DFT results

4H-silicon carbide (P6₃mc), Pb(C) center, polytype 4H, site C_h, charge state 0, N_def = 1E20 cm^-3 / PBEsol (partly with r²SCAN force constants) + T-matrix and Boltzmann transport (remark: the same calculation in r2SCAN missed its lab check; from a small supercell, whose images affect the defect strongly) / lattice thermal conductivity perpendicular to the c axis at 300 K: 120 W/mK / c-axis lattice thermal conductivity κ_L at 300 K: 109 W/mK